Calculated properties

We ran PBEsol+DMFT at 600 K with a fixed double counting on cubic Co9Se8 (Fm-3m) and found that its magnetic ions' share of the states at the poorer edge of the gap by DMFT, taken as 0 if there is no gap or a wide band sets it is 0.0 %.